crystal, space group, system, functional, remark, result
SnPtS2Se2, P2/m, "Vac_{Sn}^× center, 24-atom cell", GGA-PBE, "doubtful: the moment doesn't fit the electron count, so bands are partly filled on this k-mesh", total spin moment per cell 0.852 Bohr magnetons; largest local spin magnetic moment μ_spin 0.090 Bohr magnetons
LiCrS2, C2/m, "neutral Cr vacancy, 32-atom cell", AM05, -, total spin moment per cell 2.096 Bohr magnetons; largest local spin magnetic moment μ_spin 2.562 Bohr magnetons
RbAu, Pm-3m, "Zn_{Au} center, 1 in 16", HSE03, doubtful, total spin moment per cell 1 Bohr magnetons
2H-SiC, P63mc, "P substituting for C, 1 in 24", HSE, doubtful, total spin moment per cell 0.249 Bohr magnetons; largest local spin magnetic moment μ_spin 0.003 Bohr magnetons
NaLiTaNbO6, R3, "Nb_{Na}^× center, 40-atom cell", GGA-PBEsol, -, total spin moment per cell 2 Bohr magnetons
Ni2GeO4, Fd-3m, "Ga_{Ge} center, 1 in 4", r²SCAN, -, total spin moment per cell 15 Bohr magnetons; largest local spin magnetic moment μ_spin 1.611 Bohr magnetons
B3Al2P5, Cm, "Zn_{Al} center (site 1 of 2), 1 in 6", HSE, doubtful, total spin moment per cell 0.000 Bohr magnetons; largest local spin magnetic moment μ_spin 0.000 Bohr magnetons
ZnGeN2, R3m, "Sb_{Ge} center, 1 in 7", AM05, "doubtful: the moment doesn't fit the electron count, so bands are partly filled on this k-mesh", total spin moment per cell 0.722 Bohr magnetons; largest local spin magnetic moment μ_spin 0.165 Bohr magnetons
alpha-GaN, -, "Vac_{Ga}^× center, 36-atom cell", r²SCAN, -, total spin moment per cell 3 Bohr magnetons; largest local spin magnetic moment μ_spin 0.502 Bohr magnetons
Y3Sc2In3N8, Pm, "Zr_{Sc} center (site 2 of 2), 1 in 4", GGA-PBE, doubtful, total spin moment per cell 0.105 Bohr magnetons; largest local spin magnetic moment μ_spin 0.006 Bohr magnetons
WOSe, P-6m2, "Nb_{W} center (next to 6 O), 25% Nb", DFT-LDA, doubtful, total spin moment per cell 0.054 Bohr magnetons; largest local spin magnetic moment μ_spin 0.020 Bohr magnetons
ordered Ge0.125Si0.875, Pm, "Vac_{Ge}^× center, 32-atom cell", DFT-LDA, doubtful, total spin moment per cell 0.260 Bohr magnetons; largest local spin magnetic moment μ_spin 0.078 Bohr magnetons
Lu2Si4TaNbO16, P-4m2, "neutral Si vacancy (site 1 of 3), 24-atom cell", GGA-PBE, -, total spin moment per cell 2 Bohr magnetons
Y3ScIn4Al4N12, P3m1, "Vac_{In}^× center (site 1 of 2), 24-atom cell", r²SCAN, doubtful: the cell isn't fully relaxed, total spin moment per cell 3 Bohr magnetons; largest local spin magnetic moment μ_spin 0.475 Bohr magnetons
MgCr2O4, I4_1/amd, "H_{i}^× center, 28-atom cell", rSCAN, -, total spin moment per cell 1 Bohr magnetons; largest local spin magnetic moment μ_spin 3.477 Bohr magnetons
TiAsCl, P3m1, "Li_{i}^× center, under +1% of biaxial strain in the (0001) plane, 27-atom cell", PBE+D3(BJ), doubtful, total spin moment per cell 0.289 Bohr magnetons; largest local spin magnetic moment μ_spin 0.027 Bohr magnetons
Si2GeN4, P21/m, "C substituting for N (site 2 of 4), 1 in 16", GGA-PBEsol, -, total spin moment per cell 0.999 Bohr magnetons; largest local spin magnetic moment μ_spin 0.354 Bohr magnetons
HfSn3O8, C2/m, "Vac_{Sn}^× center (site 1 of 2), 36-atom cell", GGA-PBEsol, -, total spin moment per cell 3.925 Bohr magnetons; largest local spin magnetic moment μ_spin 0.417 Bohr magnetons
sulvanite-type Cu3TaS4, P-43m, "Br_{S} center, 1 in 16", GGA-PBEsol, doubtful, total spin moment per cell 0.997 Bohr magnetons
WTe2, -, "neutral W vacancy in a sheet, 36-atom cell", DFT-LDA, doubtful, total spin moment per cell 2 Bohr magnetons
GeTe, -, "Sb_{Ge} center in a sheet, 25% Sb", r²SCAN, doubtful, total spin moment per cell 0.285 Bohr magnetons; largest local spin magnetic moment μ_spin 0.084 Bohr magnetons
ordered Ge0.5Si0.5O2, C222_1, "N_{O} center (site 1 of 2), 1 in 16", WC, -, total spin moment per cell 1 Bohr magnetons; largest local spin magnetic moment μ_spin 0.754 Bohr magnetons
Mg2GeSiN4, Pc, "S substituting for N (site 1 of 4), 12.5% S", rSCAN, -, total spin moment per cell 0.980 Bohr magnetons; largest local spin magnetic moment μ_spin 0.131 Bohr magnetons
CsSbP2O8, P-3, "Vac_{P}^× center, 36-atom cell", r²SCAN, -, total spin moment per cell 1 Bohr magnetons; largest local spin magnetic moment μ_spin 0.566 Bohr magnetons
GaFeO3, R32, "Si substituting for Ga, 1 in 8", GGA-PBE, not the ground state, total spin moment per cell 35 Bohr magnetons; largest local spin magnetic moment μ_spin 3.941 Bohr magnetons
spinel MgIn2O4, Fd-3m, "Vac_{In}^× center, 28-atom cell", HSE, doubtful, total spin moment per cell 3 Bohr magnetons
GaAlPAs, P3m1, "As_{i}^× center, 36-atom cell", GGA-PBEsol, doubtful, total spin moment per cell 0.157 Bohr magnetons; largest local spin magnetic moment μ_spin 0.029 Bohr magnetons
2H-ZnS, -, "Br_{S} center, under -0.5% of biaxial strain in the (0001) plane, 25% Br", PBE+D3, doubtful, total spin moment per cell 0.224 Bohr magnetons; largest local spin magnetic moment μ_spin 0.141 Bohr magnetons
Ge3Si3N8, P-6, "O substituting for N (next to 3 Ge), 6.25% O", PBE+D3(BJ), doubtful, total spin moment per cell 0.279 Bohr magnetons; largest local spin magnetic moment μ_spin 0.035 Bohr magnetons
NaLaTi2O6, I-42m, "Nb_{Ti} center, 25% Nb", DFT-LDA, doubtful, total spin moment per cell 0.000 Bohr magnetons; largest local spin magnetic moment μ_spin 0.000 Bohr magnetons
MgCd3S3Se, R3m, "Vac_{Cd}^× center (next to 1 S and 3 Se), 32-atom cell", GGA-PBE, "doubtful: the moment doesn't fit the electron count, so bands are partly filled on this k-mesh", total spin moment per cell 0.562 Bohr magnetons; largest local spin magnetic moment μ_spin 0.137 Bohr magnetons
InAlO3, R32, "Cd substituting for Al, 25% Cd", GGA-PBEsol, -, total spin moment per cell 1.001 Bohr magnetons; largest local spin magnetic moment μ_spin 0.085 Bohr magnetons